Simulation summary

[SCAN+rVV10] CaCu2Al, (11-20) slab, thickness ~10 Å, Ga replacing the outermost Al atoms: D(E) averaged from about 0.2 eV below to about 0.2 eV above EF = 0.527 states/eV per atom
[GGA-PBEsol] monoclinic In2AlAs3 (Pm), Sn_Al center (site 1 of 2), 1 of 4 replaced (remark: doubtful): energy of substitution = 1.18 eV
[GGA-PBEsol] tetragonal Ti4Nb3 (I4/mmm), (001) surface plane, 11.1 Å slab: surface formation energy = 2.65 J m⁻²
[rMS-RPBEl] monoclinic RaN2 (C2/c), (010) surface plane, 6.7 Å slab: D(E) averaged from about 0.2 eV below to about 0.2 eV above EF = 0.651 states/eV per atom
[PET-OMat-S (machine-learned potential)] rhombohedral Co4ZnSi3 (R3), neutral Zn_Co center (next to 6 Co, 5 Si and 2 Zn), vs. pure elements, 32 atoms/cell: formation enthalpy = 1.04 eV
[r2SCAN meta-GGA] tetragonal BaAu2InSn (I-4m2), (100) surface plane, 4.6 Å slab: surface formation energy = 0.65 J m⁻²
[r2SCAN meta-GGA] rhombohedral BiGaO3 (R-3): mh* (harmonic average over directions) = 1.777 m0
[HSE06 hybrid DFT] monoclinic AlIn3Ga4P6Sb2 (Pm): calculated band-gap energy = 0.41 eV
[vdW-DF2] triclinic AuCuSn2 (P1), Ga_Sn center (site 3 of 6), 1 of 12 replaced (remark: doubtful: it includes the strain energy of another functional's geometry): energy of substitution = -0.17 eV
[HSE06 hybrid DFT] monoclinic SrAgZn2In (C2), Li_Ag center, 1 of 5 replaced: energy of substitution = 0.21 eV
[PET-OMat-S (machine-learned potential)] face-centered cubic rhodium, Ru_Rh center, 1 of 27 replaced: energy of substitution = -0.01 eV
[HSEsol] orthorhombic LaRu2GeN (Cmcm): D(E) averaged from about 0.2 eV below to about 0.2 eV above EF = 0.350 states/eV per atom